Simulation summary

Crystal, Space group, System, Method, Remark, Result
clean NiSi(010) slab (Miller indices referred to the Pnma cell with b shortest), -, "N atom (in NH2; bonded to 2 H, and to Si of the surface; donating an H bond to N; one of 2 alike) of reacted N2H4 (split into 2 × NH2 (on Si)), θ = 0.89 nm⁻²", RPBE ΔSCF on r2SCAN+rVV10 geometries, "not checked against measurements; the thin slab distorts; the surface is metastable, as it has a lower form; other products may be lower", "N 1s CLS (reference: N bonded to 2 H and N in N2H4 gas, adsorbate-free surface WF added) -3.67 eV"
α-quartz SiO2(0001) slab with a geminal hydroxyl coverage of 9.7 OH/nm², -, "ordered monolayer of the aminosilane C16H21NSi (O-H* + R-SiMe2(NMe2) → O-SiMe2R* + HNMe2, R = biphenyl-4-yl), molecules packed at 1.95 per nm², 2 to a cell", BEEF-vdW on rev-vdW-DF2 geometries, not checked against measurements, monolayer formation energy per molecule from the uncoated substrate and the vapor (negative values favorable) -1.10 eV
an O vacancy holding one H in amorphous InGaZnO4, -, "Fermi level at the conduction band minimum, against ½O2 and ½H2", HSE06, a learned potential made the glass; not checked against measurements, standard deviation of the defect formation energy across sites (q = +1) 0.33 eV
S adatom defect on a suspended 1T-SnS2 monolayer, -, -, HSE06, "such sites, shapes and spins missed their lab check", "μ_spin, net, at charge +2 0.0 μB; μ_spin, net, at charge +1 1 μB; μ_spin, net, at charge 0 0.0 μB"
"H-covered Ge(001)-2×1, with one As atom as the first atom's partner in its dimer", -, "reaction H* + H* → H2(g) (recombinative desorption) at neighbouring atoms of two dimers in one row (Ge-H and Ge-H), no H on As, 2.56 nm² cell", r2SCAN+rVV10, this method missed its lab check on barriers, activation energy 1.64 eV; activation energy of the reverse reaction starting from the adsorbed products 0.16 eV
LiTaO3, R3c, "LiNbO3-type phase, under pure shear stress on (01-12) along [0-111]", RPBE, -, τ_true at shear strain γ = 14% 8.17 GPa
a-In–Ga–Zn–O with cation ratio In:Ga:Zn = 2:1:2, -, "O atom (bonded to 3 In; 3.44 Å from the defect) at interstitial H (charge +1; as a hydroxyl; nearest metals In at 2.5 Å, Zn at 2.7 Å, In at 2.8 Å, Ga at 2.9 Å and In at 3.1 Å)", HSE06 on r2SCAN geometries, such values missed their lab check; a learned potential made the glass, ¹⁷O quadrupolar coupling constant C_Q 4.41 MHz
dissociation of SiH2I* into SiHI* and H* on the Si-terminated TiSi(210) surface (lattice parameters b < c < a), -, -, RPBE//rev-vdW-DF2, -, "forward barrier E_a,fwd, referenced to the adsorbed reactant 0.38 eV"
Co/Si-terminated CoSi2(110) with adsorbed C2H4, -, -, rev-vdW-DF2, this method missed its lab check, adsorption energy (negative values indicate binding) -1.42 eV; ΔE_form (ref. CH4(g) and H2(g)) 0.93 eV
zirconium–thallium neutral-atom pair in isolation, -, "lowest state found, E(AB) − E(A) − E(B)", scalar-relativistic LDA, not checked against measurements, pair interaction energy at an interatomic distance of 0.35 Å 10854.6 eV; pair interaction energy at an interatomic distance of 0.4 Å 7474.2 eV; pair interaction energy at an interatomic distance of 0.45 Å 5228.1 eV; pair interaction energy at an interatomic distance of 0.5 Å 3729.8 eV; pair interaction energy at an interatomic distance of 0.6 Å 2045.2 eV; pair interaction energy at an interatomic distance of 0.7 Å 1198.0 eV
gas-phase reaction TaF2 → TaF + F, -, -, PBE0-D3(BJ), a ground state's spin is unsure, Ta-F internuclear distance to the outgoing ligand in the undissociated reactant 1.874 Å; summed Wiberg-Mayer bond order to the departing ligand 0.84; inverse compliance constant of the breaking bond 443 N/m; net Bader charge on the leaving group in the reactant -0.73 e; electronic dissociation energy to frozen fragments 676 kJ mol⁻¹
the aqueous cleavage of the Ge-O bond of Ge(OH)2F-OGe(OH)3 (a cluster model of GeO2) by F⁻, -, "3 further explicit waters, etchant at 1 mol/L, associative path", ωB97M-V/SMD//B3LYP-D4, this method missed its lab check, "overall free-energy barrier ΔG‡ (25 °C, largest climb from the reactants or any earlier minimum) 50.6 kJ mol⁻¹; base-10 logarithm of the per-bond Eyring rate in s⁻¹ at 25 °C and an etchant concentration of 1 mol L⁻¹ 3.9; log10 k_Eyring (second order, per bond, k in L mol⁻¹ s⁻¹, dilute limit, 25 °C) 9.1"